Task: estimate the optB88-vdW result for Zr₂N₂ClBr (Pmm2).
Answer: calculated Eg (direct) 1.834 eV

Task: estimate the DFT (LDA) result for cadmium zinc tin oxide (CdZnSn₂O₆) (R3) (ε_[112̄0] = -1%, uniaxial).
Answer: calculated Eg (direct) 1.300 eV